Calculated properties

Compound, Space group, System, Theory, Remark, Result
hexagonal germanium(IV) oxide, -, "(101̄0) surface plane, terminated by Ge over O", r2SCAN meta-GGA, -, height of occupied surface states above the valence-band maximum (VBM) 1.83 eV; half the trace of the surface stress tensor (tensile positive) -0.1 N/m
wurtzite aluminium nitride, -, "migration of the O interstitial, -2 charge state", HSE06 hybrid DFT, this method missed its lab check, E_mig (within the (0 0 1) plane) 1.18 eV
LaPS, "Pnma, #62", "Cl-on-S substitution (ClS), 4c site (0.01, 0.25, 0.31), most favorable growth conditions for this defect", r²SCAN with HSE06 band edges, further charges may be stable, defect formation energy with EF halfway between the VBM and CBM -0.35 eV
Ca₄O₉Ta₂, "P2₁/c, #14", "Ti-on-Ta substitution (TiTa), 4e site, x = 0.33, y = 0.51, z = 0.16, in the growth limit that most favours the defect", r²SCAN with HSE06 band edges, -, defect formation energy with EF halfway between the VBM and CBM -0.02 eV
Au₂InTm₂, "P4/mbm, #127", "(1 0 0) surface plane, terminated by Au over Tm", r2SCAN meta-GGA, -, work function 4.0 eV
Ba₄CaMg, "P4/mmm, #123", "(1 0 0) surface plane, terminated by half a layer of Ba₂Mg over Ba₂Ca", r2SCAN meta-GGA, -, outward shift δz of outer Ba atoms with respect to mid-slab -0.10 angstrom; outward shift δz of outer Mg atoms with respect to mid-slab -0.22 angstrom
anatase titanium(IV) oxide, "I4₁/amd, #141", "migration of the K interstitial, +1 charge state", HSE06 hybrid DFT, -, ΔEm for 3D migration 0.71 eV
CuMnTe₄, "P2/m, #10", "(0 0 1) surface plane, terminated by half a layer of Te over Te and Mn", r²SCAN+rVV10, -, work function 4.9 eV
CaGa₄, "C2/m, #12", "(0 0 1) surface plane, terminated by half a layer of Ca over Ga", r2SCAN meta-GGA, -, outward shift δz of outer Ca atoms with respect to mid-slab -0.32 angstrom
InO₆Y₃, "R3̄, #148", Mg-on-Y substitution (MgY), r²SCAN with HSE06 band edges, further charges may be stable, acceptor level (−/0) above Ev 1.19 eV; acceptor level (−/0) below Ec 4.01 eV
Ge₄O₉Sr, "P321, #150", -, r2SCAN meta-GGA, -, theoretical bandgap energy 4.0 eV
ferroelectric orthorhombic hafnium(IV) oxide, -, Si–Ta defect pair (SiHf–TaHf), HSE06 hybrid DFT, -, double donor level (+/2+) above Ev 0.83 eV; double donor level (+/2+) below Ec 5.26 eV; transition level (−/+) above Ev 4.83 eV; transition level (−/+) below Ec 1.26 eV; double acceptor level (2−/−) above Ev 5.15 eV; double acceptor level (2−/−) below Ec 0.94 eV
Mg2GaSbN4, Pmn21, "(010) surface, ending in Mg2N2 over GaSbN2", r2SCAN meta-GGA, -, outward shift δz of outer N atoms with respect to mid-slab -0.01 angstrom; outward shift δz of outer Mg atoms with respect to mid-slab -0.20 angstrom
Mg2Si2AsP3, C2, "(100) surface, ending in half a plane of P over MgSi, from the bulk band edges", HSE06 hybrid DFT, -, CBM depth below vacuum 4.2 eV
Ca₄O₆Pt, "R3̄c, #167", "(011̄2) surface plane, terminated by half a layer of O over half a layer of PtO and Ca", r2SCAN meta-GGA, -, half the trace of the surface stress tensor (tensile positive) -1.6 N/m
β-trisilicon tetranitride, -, Zr-on-Si substitution (ZrSi), PBE0, some electrons of Zr_Si(-2) may be the host's own, double acceptor level (2−/−) above Ev 5.53 eV
BaCaZnP2, Cmc21, "Ca on Zn's site, in the growth that favours it most", r²SCAN+rVV10 with HSE06 band edges, -, formation energy at the VBM for charge state 0 0.82 eV
bulk 2H-moly disulfide, "P6₃/mmc, #194", "migration of the vanadium interstitial, +2 charge state, unpaired electrons: 3", r2SCAN meta-GGA, "r2SCAN's barrier changed by -0.14 eV from the smaller supercell to the larger, so it may not be converged in the cell's size", E_mig within the (0 0 1) plane 1.30 eV
BrN₃Pr₆S₄, "Pnma, #62", "(1 0 1) surface plane, terminated by Pr over Pr₂NS₂Br, from the bulk band edges", HSE06 hybrid DFT, 4f levels left out, CBM depth below vacuum 3.1 eV
LaSbO4, P21/c, "N on O's site, site 4e at 0.26 0.56 0.47", r²SCAN with HSE06 band edges, -, "zero-phonon energy for electron capture at a centre of charge 0 2.88 eV; dFC (electron capture, initial charge state 0) 1.21 eV; mean phonon energy ħω for electron capture at q = 0 53 meV; Huang–Rhys factor (lower bound) for electron capture in the 0 charge state 22.7; classical CC-diagram barrier to nonradiative electron trapping by a defect of charge 0 0.57 eV; emission maximum assuming radiative electron capture by a center of charge 0 1.67 eV"
melilite-type Ba₂Ge₂O₇Zn, -, -, r2SCAN meta-GGA, -, theoretical bandgap energy 3.8 eV
zirconium(IV) oxide, "Pca2₁, #29", In-on-Zr substitution (InZr), HSE06 hybrid DFT, further charges may be stable, transition level (−/+) above Ev 0.91 eV; transition level (−/+) below Ec 4.60 eV
pyrite platinum dinitride, -, "(1 0 0) surface plane, terminated by N over Pt", r2SCAN meta-GGA, -, half the trace of the surface stress tensor (tensile positive) 0.5 N/m
orthorhombic magnesium germanium nitride, "Pna2₁, #33", "(1 1 0) surface plane, terminated by MgN over Mg", r2SCAN meta-GGA, -, height of occupied surface states above the valence-band maximum (VBM) 1.21 eV; E_CBM − ESS (lowest unoccupied surface state) 0.74 eV; half the trace of the surface stress tensor (tensile positive) 1.2 N/m